Simulation summary

cubic RePtSb (F4̄3m, no. 216), on the lattice of MnPtSb
functional: DFT (PBEsol)
average nearest-neighbor distance: 2.659 Å
⟨d⟩ from the Re site to its 4 NNs: 2.659 Å

tetragonal Mo₃Nb₃CN₅ (P4mm, no. 99), on the lattice of Ta3Nb3CN5
functional: DFT (PBEsol)
average nearest-neighbor distance: 2.180 Å
⟨d⟩ from the Mo site to its 6 NNs: 2.200 Å

monoclinic CaZrNi₄Ge₄ (C2/m, no. 12), +1% biaxial strain in the (100) plane, other dimensions held
functional: DFT (PBEsol)
average nearest-neighbor distance: 2.455 Å
shortest center-to-vertex distance in the Ge coordination polyhedron: 2.292 Å
longest Ge–neighbour distance in the first coordination sphere: 2.483 Å

Zn2In2S5, sheet, +1% biaxial strain in its plane
functional: DFT (PBE)
average nearest-neighbor distance: 2.420 Å
thickness d from the bottommost to the topmost atom: 12.60 Å
shortest center-to-vertex distance in the In coordination polyhedron: 2.488 Å
longest In–neighbour distance in the first coordination sphere: 2.741 Å